Task: estimate the MACE-MPA-0 (machine-learned potential) result for zircon-type ScVO4 in I41/amd (at 8 GPa).
Answer: softest optical mode frequency at q = 0 (negative if unstable) 84.24 cm⁻¹

Task: estimate the SevenNet-l3i5 (machine-learned potential) result for IrRh₂Pt in I-4m2, #119.
Answer: softest optical mode frequency at q = 0 (negative if unstable) 106.5 cm⁻¹

Q: What does PBEsol give for rock-salt gallium mononitride ((111) plane strained biaxially by -3%, remaining dimensions unchanged)?
A: The softest optical mode frequency at q = 0 (negative if unstable) is 317.6 cm⁻¹.

Task: estimate the HSE12s result for MgPtCuGa in F-43m, #216.
Answer: softest optical mode frequency at q = 0 (negative if unstable) 92.51 cm⁻¹

Task: estimate the PET-MAD-S 1.6 (machine-learned potential) result for ScBiS₂ in P1, #1 (remark: doubtful).
Answer: softest optical mode frequency at q = 0 (negative if unstable) 25.88 cm⁻¹

Task: estimate the PBEsol result for GdTaO4 in P2/c (+1% biaxial strain in the (001) plane).
Answer: softest optical mode frequency at q = 0 (negative if unstable) 101.0 cm⁻¹

Q: What does LDA+U give for rutile (titanium(IV) oxide)?
A: The softest optical mode frequency at q = 0 (negative if unstable) is 134.8 cm⁻¹.

Q: What does r2SCAN give for Cd₄ZnSeTe₄ in R3m, #160?
A: The softest optical mode frequency at q = 0 (negative if unstable) is 21.91 cm⁻¹, the directionally averaged lattice thermal conductivity κ_L at 300 K is 4.270 W/m-K, the lattice contribution to the thermal conductivity normal to the c axis at 300 K is 4.401 W/m-K and the mean phonon thermal conductivity κ_ph at 300 K, excluding phonon-isotope scattering is 4.338 W/m-K.

Q: What does PBEsol give for BaLa2Ir in R3m?
A: The softest optical mode frequency at q = 0 (negative if unstable) is 27.81 cm⁻¹.

Task: estimate the HSE06 result for Cu₂GaBS₄ in I-4, #82 (+4.5% strain along [100], no Poisson relaxation).
Answer: softest optical mode frequency at q = 0 (negative if unstable) 75.47 cm⁻¹

Task: estimate the PET-OMat-S (machine-learned potential) result for SrAg₅ in F-43m, #216 (at a pressure of 2 GPa).
Answer: softest optical mode frequency at q = 0 (negative if unstable) 52.30 cm⁻¹

Task: estimate the r2SCAN+D3(BJ) result for ZrSnPtS₆ in P3m1, #156 (shear strain of +0.75% between the [1-100] and [0001] directions).
Answer: softest optical mode frequency at q = 0 (negative if unstable) 23.64 cm⁻¹